Simulation summary

| Crystal | Space group | System | Functional | Result |
|---|---|---|---|---|
| Cl4 Fe1 Pd1 | I-4, no. 82 | AFM ↑↓↑↓ | PBEsol | nearest-neighbor distance averaged over all atoms 2.238 Å |
| Rb2O (dirubidium oxide) | Fm-3m, no. 225 | with the lattice vectors of K2O | r2SCAN | nearest-neighbor distance averaged over all atoms 2.756 Å; average distance from the Rb site to its 4 nearest neighbors 2.756 Å |
| Ca3Fe2PbO9 | P-3m1 | on the lattice of Ba3Fe2PbO9 | r2SCAN | nearest-neighbor distance averaged over all atoms 2.066 Å; average distance from the Ca site to its 12 nearest neighbors 2.839 Å |
| NiAlCl6 | C2/m | +4.5% biaxial strain in the (100) plane, other dimensions held | r²SCAN+rVV10 | nearest-neighbor distance averaged over all atoms 2.285 Å; shortest Ni nearest-neighbour distance 2.237 Å; maximum distance from Ni to its first-shell neighbors 2.391 Å |